Calculated properties

[DFT (LDA)] GeP, O substituting for P in a sheet, 1 in 18 (remark: doubtful): M_tot per cell = 0.435 Bohr magnetons, maximum local spin moment = 0.042 Bohr magnetons
[LDA (VWN)] orthorhombic Mo-Ag compound Mo3Ag (Cmmm, #65): DOS within ~0.4 eV of EF = 0.698 states/eV per atom